Relaxed structures from a DFT study of Ni on Ga's site at the Ga core of the 90° Shockley partial in GaP (F-43m)

They can include metastable forms and reference structures, such as a clean host or a free molecule. Learned potentials proposed many of the starting structures, and made any amorphous part.

The defect in the dipole's cell (Ga287NiP288, charge +1), relaxed in r2SCAN:
576
Lattice="18.8726 -18.9398 0.0166 21.1277 18.9398 -0.0294 0 0 15.4207" pbc="T T T"
Ga 17.313 -12.227 0.009
P 10.56 -9.872 0.021
P 17.28 -9.861 0.007
Ga 19.51 -9.073 0.005
P 19.544 -6.708 0.004
P 26.158 -6.699 0.003
Ga 28.377 -5.95 0.022
Ga 8.308 -5.855 0.012
Ga 21.771 -5.914 0.002
P 28.441 -3.584 0.016
P 8.27 -3.474 0.011
P 21.889 -3.547 -0.002
Ga 3.701 -2.751 0.007
P 3.418 -0.387 0.02
Ga 13.502 0.557 0.005
P 34.09 2.711 0
P 7.365 2.829 -0.007
P 20.304 2.758 -0.009
Ga 15.935 3.572 -0.007
Ga 22.554 3.565 -0.01
Ga 36.32 3.558 -0.016
P 16.031 5.923 0.003
P 22.671 5.925 -0.004
P 29.427 5.858 0.032
Ga 18.25 6.705 -0.003
Ga 24.917 6.708 0.001
Ga 31.677 6.676 -0.001
P 11.673 9.076 -0.002
P 18.287 9.063 0.002
P 24.962 9.078 -0.003
Ga 13.882 9.826 0.028
Ga 20.501 9.864 -0.007
Ga 27.203 9.875 0.008
P 20.477 12.228 -0.011
P 27.199 12.253 -0.007
Ga 16.058 12.95 -0.007
Ga 22.696 13.024 -0.015
P 22.604 15.388 -0.026
Ga 18.141 16.15 -0.025
Ga 29.411 3.471 0.087
P 13.859 12.171 0.07
Ga 30.665 -2.887 0.224
P 31.27 -0.596 0.749
P 33.34 -0.598 1.638
P 11.785 -3.492 1.845
Ga 10.643 0.61 1.751
P 16.344 -16.174 1.927
Ga 18.564 -15.374 1.929
P 18.439 -13.016 1.932
P 25.043 -12.963 1.918
Ga 13.919 -12.263 1.938
Ga 20.656 -12.226 1.93
P 13.912 -9.877 1.933
P 20.617 -9.864 1.93
P 27.213 -9.823 1.927
Ga 16.156 -9.078 1.936
Ga 22.829 -9.067 1.929
Ga 29.439 -9.121 1.935
P 29.434 -6.789 1.938
P 16.193 -6.702 1.938
P 22.856 -6.707 1.928
P 9.456 -6.65 1.941
Ga 11.719 -5.87 1.897
Ga 18.44 -5.919 1.932
Ga 25.07 -5.925 1.928
P 18.557 -3.551 1.932
P 25.161 -3.564 1.922
P 4.872 -3.513 1.943
Ga 33.76 -2.92 1.931
Ga 14.089 -2.755 1.907
Ga 20.806 -2.751 1.921
Ga 27.377 -2.817 1.936
P 27.698 -0.457 1.866
P 14.447 -0.394 1.924
P 21.107 -0.395 1.899
Ga 4.551 0.421 1.941
Ga 16.721 0.403 1.91
Ga 23.38 0.409 1.854
Ga 37.793 0.41 1.877
P 4.096 2.765 1.917
P 16.988 2.756 1.92
P 23.675 2.76 1.907
P 10.468 2.919 1.886
Ga 32.844 3.427 1.93
Ga 25.962 3.522 1.916
Ga 6.251 3.634 1.9
Ga 12.684 3.641 1.945
Ga 19.222 3.554 1.918
P 32.796 5.829 1.918
P 19.34 5.914 1.924
P 26.045 5.895 1.922
P 12.74 5.976 1.928
Ga 14.958 6.707 1.937
Ga 21.566 6.716 1.922
Ga 8.355 6.787 1.894
P 14.979 9.053 1.95
P 21.613 9.081 1.922
P 28.333 9.058 1.936
Ga 17.185 9.841 1.931
Ga 23.843 9.877 1.922
P 17.156 12.197 1.929
P 23.831 12.247 1.915
Ga 19.357 13.002 1.916
Ga 26.064 13.055 1.919
P 19.255 15.363 1.901
Ga 21.453 16.169 1.895
P 21.16 18.533 1.875
Ga 9.439 -9.045 1.951
Ga 31.633 -6.047 2.041
Ga 7.113 -2.667 1.954
P 6.893 -0.292 2.02
Ga 28.304 6.667 1.962
P 30.488 2.653 2.065
P 31.594 -3.71 2.173
Ga 29.855 0.366 2.373
P 11.309 -0.407 3.713
Ga 26.584 0.387 3.744
Ga 34.325 0.385 3.711
P 21.881 -3.552 3.849
Ga 24.107 -2.76 3.844
Ga 10.729 -2.725 3.807
P 3.361 -0.399 3.819
P 24.368 -0.402 3.818
P 36.631 -0.413 3.75
Ga 1.118 0.403 3.816
Ga 20.018 0.404 3.842
P 34.063 2.733 3.833
P 13.727 2.776 3.846
P 20.311 2.758 3.842
Ga 36.317 3.545 3.82
Ga 22.563 3.556 3.837
Ga 9.431 3.731 3.848
P 22.679 5.922 3.845
P 9.449 6.051 3.821
Ga 24.924 6.709 3.847
P 24.972 9.084 3.846
Ga 20.496 9.857 3.85
P 20.468 12.219 3.844
P 27.222 12.28 3.846
Ga 22.684 13.013 3.839
P 22.578 15.374 3.826
Ga 18.142 16.17 3.821
P 19.665 -16.179 3.857
Ga 21.867 -15.377 3.863
P 15.077 -13.032 3.86
P 21.751 -13.021 3.86
Ga 17.312 -12.235 3.859
Ga 23.947 -12.217 3.86
P 10.56 -9.881 3.873
P 17.281 -9.869 3.859
P 23.908 -9.866 3.859
Ga 12.799 -9.053 3.861
Ga 19.511 -9.078 3.858
Ga 26.109 -9.087 3.857
P 26.114 -6.751 3.858
P 12.821 -6.665 3.852
P 19.545 -6.713 3.856
Ga 28.336 -6.078 3.864
Ga 15.079 -5.888 3.865
Ga 21.769 -5.915 3.854
Ga 8.339 -5.8 3.873
P 28.329 -3.759 3.851
P 34.855 -3.617 3.873
P 15.172 -3.509 3.874
P 8.354 -3.384 3.875
Ga 3.663 -2.761 3.854
Ga 17.456 -2.749 3.859
P 17.735 -0.391 3.878
Ga 13.504 0.42 3.916
P 27.061 2.715 3.869
P 7.266 2.902 3.856
Ga 15.941 3.555 3.86
P 16.033 5.91 3.862
P 29.421 5.852 3.917
Ga 18.249 6.697 3.854
Ga 31.678 6.664 3.854
Ga 11.666 6.756 3.858
P 11.666 9.09 3.858
P 18.284 9.054 3.854
Ga 13.887 9.81 3.886
Ga 27.215 9.89 3.856
P 13.875 12.146 3.925
Ga 16.058 12.964 3.863
Ga 29.395 3.464 3.983
Ga 30.447 -2.916 4.102
Ga 7.745 0.603 4.098
P 29.874 -0.609 4.645
Ga 9.918 0.61 5.263
P 27.795 -0.599 5.51
P 33.437 -0.465 5.685
Ga 37.764 0.398 5.694
P 10.508 2.854 5.71
P 21.165 18.542 5.722
P 16.318 -16.183 5.782
Ga 18.545 -15.386 5.787
P 18.429 -13.025 5.79
P 25.035 -12.97 5.802
Ga 13.955 -12.229 5.791
Ga 20.646 -12.234 5.791
P 13.932 -9.857 5.785
P 20.608 -9.871 5.788
P 27.214 -9.831 5.786
Ga 9.439 -9.051 5.8
Ga 16.17 -9.067 5.786
Ga 22.819 -9.075 5.786
Ga 29.434 -9.107 5.804
P 29.433 -6.77 5.81
P 9.45 -6.656 5.799
P 16.205 -6.698 5.782
P 22.844 -6.717 5.784
Ga 11.708 -5.85 5.793
Ga 18.447 -5.914 5.782
Ga 25.056 -5.947 5.785
P 4.81 -3.564 5.781
P 25.127 -3.595 5.781
P 11.759 -3.458 5.804
P 18.565 -3.549 5.779
Ga 27.34 -2.906 5.761
Ga 20.81 -2.751 5.777
Ga 33.744 -2.83 5.787
Ga 7.025 -2.715 5.783
Ga 14.071 -2.692 5.825
P 6.488 -0.395 5.824
P 21.093 -0.394 5.775
Ga 4.305 0.396 5.805
Ga 16.643 0.401 5.837
Ga 23.34 0.419 5.759
P 4.062 2.763 5.784
P 17.001 2.752 5.788
P 23.653 2.768 5.775
Ga 19.229 3.546 5.776
Ga 25.926 3.548 5.77
Ga 32.929 3.534 5.801
Ga 6.227 3.623 5.801
Ga 12.707 3.6 5.781
P 12.745 5.948 5.771
P 19.343 5.909 5.78
P 26.031 5.912 5.782
P 32.847 5.9 5.779
Ga 14.957 6.704 5.795
Ga 21.568 6.706 5.774
Ga 28.289 6.689 5.818
Ga 8.355 6.77 5.763
P 14.98 9.05 5.81
P 21.607 9.069 5.776
P 28.326 9.07 5.791
Ga 17.188 9.834 5.783
Ga 23.835 9.856 5.774
P 17.163 12.186 5.78
P 23.808 12.221 5.767
Ga 19.357 13.009 5.769
Ga 26.034 13.017 5.767
P 19.252 15.373 5.754
Ga 21.451 16.176 5.753
Ga 31.641 -6.038 5.864
P 31.613 -3.696 5.947
P 30.687 2.701 5.924
P 14.351 -0.334 5.953
Ga 31.294 0.408 6.225
P 9.76 -0.392 7.395
Ga 10.403 -2.685 7.633
P 24.518 -0.399 7.624
Ga 26.832 0.392 7.579
Ga 34.556 0.369 7.568
Ga 9.475 3.654 7.649
P 19.655 -16.181 7.722
Ga 21.856 -15.379 7.728
P 15.081 -13.024 7.722
P 21.754 -13.016 7.721
Ga 17.313 -12.23 7.72
Ga 23.947 -12.188 7.723
P 10.56 -9.875 7.729
P 17.281 -9.864 7.716
P 23.922 -9.836 7.716
Ga 12.803 -9.066 7.714
Ga 19.51 -9.073 7.716
Ga 26.131 -9.047 7.71
P 12.84 -6.687 7.701
P 19.544 -6.707 7.713
P 26.156 -6.696 7.714
Ga 28.377 -5.951 7.73
Ga 8.267 -5.896 7.725
Ga 15.095 -5.906 7.713
Ga 21.77 -5.911 7.712
P 28.442 -3.584 7.725
P 34.847 -3.642 7.702
P 8.182 -3.534 7.718
P 15.209 -3.541 7.715
P 21.888 -3.544 7.706
Ga 3.67 -2.759 7.721
Ga 17.476 -2.759 7.713
Ga 24.117 -2.746 7.702
P 17.768 -0.405 7.73
P 36.77 -0.421 7.656
Ga 1.088 0.397 7.727
Ga 7.569 0.376 7.743
Ga 20.013 0.403 7.703
P 27.097 2.735 7.673
P 34.09 2.708 7.712
P 7.331 2.766 7.685
P 20.306 2.757 7.71
P 13.788 2.875 7.716
Ga 15.978 3.605 7.715
Ga 22.552 3.561 7.704
Ga 36.321 3.555 7.697
P 16.061 5.948 7.719
P 22.668 5.92 7.708
P 29.427 5.857 7.741
P 9.452 5.992 7.671
Ga 11.663 6.731 7.695
Ga 18.268 6.721 7.709
Ga 24.912 6.699 7.712
Ga 31.677 6.674 7.708
P 11.667 9.066 7.702
P 18.294 9.074 7.713
P 24.951 9.065 7.707
Ga 13.878 9.822 7.738
Ga 20.505 9.867 7.704
Ga 27.189 9.853 7.719
P 20.471 12.228 7.699
P 27.167 12.222 7.701
Ga 16.058 12.949 7.703
Ga 22.687 13.018 7.696
P 22.582 15.38 7.685
Ga 18.143 16.15 7.687
P 3.345 -0.401 7.783
Ga 29.41 3.47 7.795
P 13.858 12.168 7.779
Ga 30.666 -2.888 7.933
Ga 13.298 0.583 7.952
P 31.273 -0.596 8.458
Ga 11.067 0.596 9.048
P 33.343 -0.598 9.349
P 11.751 -3.428 9.525
P 16.34 -16.175 9.646
P 18.437 -13.017 9.647
P 25.051 -12.991 9.631
Ga 13.918 -12.266 9.649
Ga 20.653 -12.225 9.647
P 13.913 -9.88 9.645
P 20.616 -9.863 9.642
P 27.214 -9.836 9.628
Ga 16.158 -9.082 9.645
Ga 22.827 -9.064 9.643
Ga 29.437 -9.123 9.64
P 29.433 -6.79 9.646
P 9.454 -6.655 9.643
P 16.198 -6.71 9.644
P 22.855 -6.705 9.639
Ga 18.442 -5.922 9.642
Ga 25.069 -5.923 9.638
Ga 11.707 -5.821 9.594
P 18.565 -3.555 9.642
P 25.161 -3.562 9.631
Ga 33.761 -2.92 9.642
Ga 20.81 -2.751 9.632
Ga 27.378 -2.817 9.645
Ga 14.085 -2.706 9.618
P 27.697 -0.457 9.573
P 21.123 -0.396 9.609
Ga 23.389 0.41 9.564
Ga 37.788 0.408 9.606
P 4.096 2.76 9.633
P 16.999 2.752 9.647
P 23.677 2.761 9.621
P 10.536 2.867 9.551
Ga 32.843 3.427 9.64
Ga 25.963 3.522 9.628
Ga 6.27 3.595 9.602
Ga 19.222 3.551 9.641
Ga 12.694 3.695 9.607
P 32.795 5.828 9.628
P 19.343 5.913 9.638
P 26.044 5.894 9.634
P 12.755 6.017 9.637
Ga 14.97 6.728 9.643
Ga 21.565 6.713 9.636
Ga 8.362 6.769 9.592
P 21.609 9.077 9.634
P 28.332 9.055 9.647
Ga 17.19 9.85 9.642
Ga 23.837 9.869 9.633
P 17.159 12.204 9.641
P 23.817 12.235 9.627
Ga 19.358 13.005 9.63
Ga 26.047 13.036 9.631
P 19.254 15.365 9.617
Ga 21.451 16.169 9.616
P 21.153 18.532 9.625
Ga 18.559 -15.375 9.652
Ga 9.441 -9.047 9.658
P 4.838 -3.537 9.652
Ga 7.07 -2.704 9.681
P 14.499 -0.377 9.729
Ga 4.503 0.41 9.702
Ga 16.727 0.393 9.681
Ga 28.304 6.665 9.673
P 14.986 9.069 9.661
Ga 31.632 -6.048 9.75
P 6.812 -0.339 9.824
P 30.488 2.653 9.775
P 31.594 -3.71 9.883
Ga 29.856 0.366 10.08
P 10.882 -0.285 11.317
Ga 34.318 0.386 11.424
P 12.816 -6.65 11.542
Ga 10.67 -2.628 11.482
P 24.375 -0.402 11.529
P 36.62 -0.414 11.47
Ga 26.589 0.386 11.455
P 34.06 2.733 11.546
P 13.671 2.781 11.54
P 7.359 2.863 11.532
Ga 36.313 3.546 11.535
Ga 9.516 3.712 11.511
P 9.464 6.043 11.511
P 22.585 15.375 11.544
Ga 18.141 16.17 11.536
P 19.678 -16.177 11.576
Ga 21.883 -15.378 11.577
P 15.075 -13.031 11.572
P 21.758 -13.021 11.573
Ga 17.309 -12.235 11.572
Ga 23.958 -12.224 11.565
P 10.559 -9.879 11.582
P 17.281 -9.87 11.57
P 23.912 -9.871 11.566
Ga 19.51 -9.079 11.569
Ga 26.114 -9.093 11.56
Ga 12.794 -9.042 11.563
P 26.115 -6.755 11.565
P 19.546 -6.715 11.567
Ga 28.337 -6.08 11.573
Ga 15.082 -5.898 11.567
Ga 21.77 -5.915 11.565
Ga 8.334 -5.822 11.574
P 28.329 -3.76 11.56
P 21.885 -3.552 11.56
P 34.854 -3.615 11.587
P 15.176 -3.53 11.564
P 8.346 -3.428 11.567
Ga 3.674 -2.766 11.579
Ga 17.46 -2.759 11.567
Ga 24.11 -2.759 11.556
P 3.385 -0.402 11.597
P 17.804 -0.407 11.594
Ga 1.134 0.405 11.563
Ga 13.239 0.434 11.574
Ga 20.061 0.402 11.564
P 27.063 2.715 11.58
P 20.318 2.758 11.562
Ga 15.895 3.542 11.558
Ga 22.566 3.558 11.553
P 16.023 5.904 11.57
P 22.679 5.922 11.558
P 29.422 5.853 11.628
Ga 18.239 6.693 11.562
Ga 24.924 6.708 11.559
Ga 31.678 6.666 11.565
Ga 11.665 6.777 11.56
P 11.667 9.106 11.567
P 18.283 9.053 11.565
P 24.969 9.081 11.558
Ga 13.889 9.817 11.596
Ga 20.495 9.857 11.562
Ga 27.211 9.884 11.567
P 13.876 12.151 11.636
P 20.47 12.219 11.557
P 27.217 12.269 11.553
Ga 16.059 12.967 11.575
Ga 22.686 13.014 11.554
Ga 8.042 0.59 11.736
Ga 29.396 3.465 11.694
Ga 30.446 -2.916 11.812
P 29.873 -0.609 12.354
Ni 10.106 0.651 13.089
P 27.796 -0.6 13.221
P 33.43 -0.465 13.397
Ga 37.76 0.401 13.408
P 10.441 2.804 13.415
Ga 12.597 3.615 13.438
P 21.158 18.54 13.441
P 16.322 -16.18 13.493
Ga 18.55 -15.383 13.498
P 18.43 -13.023 13.501
P 25.061 -12.98 13.497
Ga 13.951 -12.224 13.499
Ga 20.649 -12.232 13.499
P 13.928 -9.852 13.488
P 20.61 -9.87 13.498
P 27.22 -9.831 13.491
Ga 16.169 -9.07 13.496
Ga 22.822 -9.075 13.492
Ga 29.438 -9.102 13.516
Ga 9.441 -9.047 13.511
P 29.434 -6.766 13.522
P 9.457 -6.654 13.504
P 16.205 -6.704 13.489
P 22.845 -6.718 13.494
Ga 25.059 -5.951 13.494
Ga 18.448 -5.921 13.493
Ga 11.706 -5.832 13.481
P 18.569 -3.558 13.488
P 25.129 -3.598 13.492
P 4.86 -3.536 13.497
P 11.742 -3.444 13.468
Ga 27.341 -2.908 13.471
Ga 20.815 -2.754 13.489
Ga 33.742 -2.829 13.498
Ga 7.105 -2.715 13.489
Ga 14.052 -2.747 13.5
P 6.776 -0.358 13.521
P 14.354 -0.384 13.492
P 21.12 -0.4 13.494
Ga 4.488 0.418 13.506
Ga 16.669 0.402 13.49
Ga 23.359 0.419 13.476
P 4.12 2.77 13.484
P 16.975 2.752 13.486
P 23.66 2.769 13.488
Ga 19.217 3.548 13.484
Ga 25.931 3.55 13.483
Ga 32.926 3.536 13.513
Ga 6.297 3.609 13.473
P 19.337 5.91 13.489
P 26.034 5.914 13.494
P 32.845 5.902 13.49
P 12.732 5.96 13.479
Ga 14.944 6.703 13.495
Ga 21.566 6.709 13.486
Ga 28.291 6.693 13.53
Ga 8.376 6.771 13.453
P 14.978 9.05 13.52
P 21.611 9.073 13.487
P 28.328 9.074 13.502
Ga 17.186 9.832 13.492
Ga 23.842 9.866 13.486
P 17.165 12.185 13.492
P 23.825 12.235 13.479
Ga 19.358 13.009 13.482
Ga 26.058 13.037 13.479
P 19.255 15.373 13.467
Ga 21.455 16.176 13.468
Ga 31.641 -6.036 13.576
P 30.686 2.701 13.635
P 31.611 -3.695 13.659
Ga 31.289 0.408 13.937
P 10.351 -0.288 15.092
P 24.525 -0.402 15.341
Ga 26.837 0.391 15.292
Ga 34.55 0.371 15.277
Ga 9.502 3.724 15.311
P 19.677 -16.177 15.421
Ga 21.882 -15.377 15.422
P 15.08 -13.02 15.429
P 21.764 -13.015 15.424
Ga 23.957 -12.189 15.413
P 23.926 -9.836 15.419
Ga 12.803 -9.064 15.42
Ga 26.135 -9.05 15.417
P 12.837 -6.685 15.398
Ga 15.094 -5.915 15.418
P 34.846 -3.642 15.411
P 15.204 -3.547 15.408
Ga 17.475 -2.767 15.414
Ga 24.118 -2.749 15.413
Ga 10.531 -2.643 15.386
P 17.765 -0.41 15.404
P 36.76 -0.422 15.363
Ga 1.132 0.403 15.409
Ga 20.018 0.403 15.401
Ga 7.865 0.506 15.404
P 27.1 2.735 15.385
P 13.683 2.868 15.397
P 9.455 6.043 15.396
Ga 11.67 6.745 15.406
